Computed values

Calculations on orthorhombic La$_{2}$Y$_{2}$O$_{4}$TeSe (#38) with r²SCAN0 (remark: doubtful: it includes the strain energy of another functional's geometry) yield a LaYO$_{2}$Te–LaYO$_{2}$Se mixing energy (I4mm endmembers as reference) of 6.997 meV/atom.